Computed values

| formula | system | functional | remark | result |
|---|---|---|---|---|
| TiN (100), bare | reaction [C5H9O2]* + MoO2Cl2 → Cl* + [C5H9O2]MoO2Cl* at a full inhibitor layer of pivalic acid (bound by tBuCOOH → C5H9O2* + ½ H2; 3.9 per nm²), 1.78 nm² supercell | rev-vdW-DF2//r²SCAN+rVV10 | not checked against measurements; from a constrained structure, not a true saddle; its electronic state is in doubt; the adsorbed precursor is ionized, so this holds only at about one per cell; the reference layer relaxed to a lower form | activation barrier (from the adsorbed state) 3.66 eV |
| bare (110) facet of NiAl | etch step SF6(g) → 2 F (each on 1 Al) + SF4 (on 1 Ni), where the SF4 is held only through its F, with no bond from its S to the surface (SF6 breaking its S-F bond), 0.92 nm² surface cell | r²SCAN+rVV10 | not checked against measurements; a structure isn't fully relaxed | activation barrier (from the adsorbed state) 0.41 eV; transition-state energy (relative to the separated reactants) 0.20 eV; reverse barrier 3.60 eV; overall barrier (largest rise from any state to a later one) 0.41 eV |
| hydroxylated α-cristobalite SiO$_{2}$(101) with 4.9 single silanols per nm² | reaction O-Zr(C5H5)(NMe2)2* + NH3 → O-Zr(C5H5)(NH2)(NMe2)* + HNMe2 (co-reactant's ligand exchange; following O-H* + ZrCp(NMe2)3 → O-Zr(C5H5)(NMe2)2* + HNMe2; the grafted Zr is bonded to one O of the surface), 1.63 nm² surface cell | r²SCAN+rVV10 | this method missed its lab check on barriers; a barrierless path may exist; a higher saddle may lie on the way; a lower path may exist; other bonds change too | activation barrier (from an intermediate) 1.26 eV; transition-state energy (relative to the separated reactants) -0.16 eV; reverse barrier (from an intermediate) 0.31 eV; overall barrier (largest rise from any state to a later one, desorption included) 1.65 eV |
| NH$_{2}$/NH-terminated β-Si$_{3}$N$_{4}$(0001) (6.0 and 6.0 nm⁻², respectively) | etch step (*N)2(*NH)SiF + H2O(g) → (*N)(*NH)SiF(OH) + *NH (H2O breaking the Si-N back bond (to *N)), 1.50 nm² surface cell | ωB97M-V//r²SCAN+rVV10 with a CCSD(T) cluster correction | r2SCAN+rVV10 missed its lab check on barriers; a lower path may exist | activation barrier (from the adsorbed state) 2.74 eV; transition-state energy (relative to the separated reactants) 2.33 eV; reverse barrier 1.92 eV |
| (110)-oriented silicon terminated with one hydrogen per topmost surface atom | reaction SiH4 → SiH3* + H* (opening one of the surface's Si-Si bonds), 1.25 nm² supercell | r²SCAN+rVV10 | this method missed its lab check on barriers | activation barrier (from the adsorbed state) 2.57 eV; transition-state energy (relative to the separated reactants) 2.42 eV |
| amorphous Al2O3 with 7.2 OH per nm² | reaction C3H9Si* + H2 → C3H10Si + H* at a full inhibitor layer of (dimethylamino)trimethylsilane (bound by SiMe3(NMe2) + H* → SiC3H9* + C2H7N; 2.7 per nm²), 1.11 nm² cell | HSE06-D3(BJ)//r²SCAN+rVV10 | r2SCAN+rVV10 missed its lab check on layers' densities and losses; one patch of a glass that a learned potential made; the slab has a lower form | activation barrier (from the adsorbed state) 2.35 eV; transition-state energy (relative to the separated reactants) 2.21 eV; reaction energy (from the separated reactants to the adsorbed products) 1.02 eV; reaction energy (from the separated reactants to the separated products) 1.62 eV; reaction energy (from the separated reactants to the separated products, with the surface annealed) 1.46 eV; desorption energy of the gaseous product 0.60 eV |
| (2×1)-reconstructed Si$_{0.5}$Ge$_{0.5}$(100) surface with each dimer atom terminated by one hydrogen atom | etch step (*Ge)(*Si)Si(OH)2 + H2O(g) → (*Si)Si(OH)3 + *GeH (H2O breaking the Si-Ge back bond; once the site has reacted with 1 H2O), at the Si that starts bonded to O at 1.64, O at 1.65, Si at 2.36 and Ge at 2.40 Å, whose 2.40 Å bond breaks, 1.22 nm² cell | HSE06-D3(BJ)//r²SCAN+rVV10 with a ωB97M-V cluster correction | r2SCAN+rVV10 missed its lab check on barriers; one random arrangement of the alloy | activation barrier (from the adsorbed state) 1.14 eV; transition-state energy (relative to the separated reactants) 0.68 eV; reverse barrier 1.40 eV |
| a-Ta$_{2}$O$_{5}$ (4.7 OH/nm²) | reaction O-H* + Ru(dmpd)2 → O-Ru(dmpd)* + Hdmpd (Ru(dmpd)2 = bis(2,4-dimethylpentadienyl)ruthenium), 1.27 nm² supercell | HSE06-D3(BJ)//r²SCAN+rVV10 | r2SCAN+rVV10 missed its lab check on barriers; a higher saddle may lie on the way; one patch of a glass that a learned potential made; the slab has a lower form | activation barrier (from the adsorbed state) 0.59 eV; transition-state energy (relative to the separated reactants) -0.98 eV |
| a-SiBCN containing 8 at.% H (Si$_{28}$B$_{24}$N$_{54}$C$_{8}$H$_{10}$ cell) | reaction Si-N + NH3 → Si-NH2 + H-N of one molecule with one Si-N bond, at the bond with the most stable TS found | r²SCAN+rVV10 | barely checked against measurements; the glass is a bond-switching model; this glass's gap and easiest reactions may be those of defects; probably about 0.2 eV too low, to judge by coupled cluster on molecules | activation barrier (from the molecule's lowest state beside the bond) 0.66 eV |
| hydroxylated HfO$_{2}$ (monoclinic) ($\bar{1}$11), 2.3 terminal + 2.3 bridging OH/nm^2 | reaction O-H* + ZnEt2 → O-ZnEt* + C2H6 (first ligand exchange), 1.31 nm² surface cell | r²SCAN+rVV10 | this method missed its lab check on barriers; a higher saddle may lie on the way | activation barrier (from the adsorbed state) 1.03 eV; transition-state energy (relative to the separated reactants) -0.57 eV; reverse barrier (from the adsorbed products) 1.32 eV; overall barrier (largest rise from any state to a later one, desorption included) 1.03 eV |
| six-coordinate site of α-AlF$_{3}$(01$\bar{1}$2) | ligand transfer F* + Zn(CH3)2 → CH3* + ZnF(CH3), which hands CH3 to a top Al atom (originally bonded to 6 F), 1.92 nm² surface cell | rev-vdW-DF2//r²SCAN+rVV10 | r2SCAN+rVV10 missed its lab check on barriers; a higher saddle may lie on the way; a lower path may exist; the barrier may be largely the molecule's release from another site; the saddle may be that of another motion | activation barrier (from the adsorbed state) 1.91 eV; transition-state energy (relative to the separated reactants) 1.05 eV; reverse barrier (from the adsorbed products) 0.22 eV; overall barrier (largest rise from any state to a later one, desorption included) 1.91 eV |
| otherwise clean Ge(001)-2×1 | reaction SiCl2* → SiCl* + Cl* (decomposition of an adsorbed fragment; the group's Cl moves to a surface Ge atom that is bonded to its site) bridging neighbouring atoms of two dimers in one row (Ge and Ge), 2.56 nm² cell | r²SCAN+rVV10 | this method missed its lab check on barriers | activation barrier 0.67 eV; reverse barrier 0.65 eV |
| clean Ru(0001) | reaction PhSH → SPh* + H* (by S-H scission; PhSH = benzenethiol), 1.01 nm² supercell | RPBE//r²SCAN+rVV10 | r2SCAN+rVV10 missed its lab check on barriers; the saddle may be that of another motion | activation barrier (from the adsorbed state) 0.05 eV; transition-state energy (relative to the separated reactants) -0.82 eV |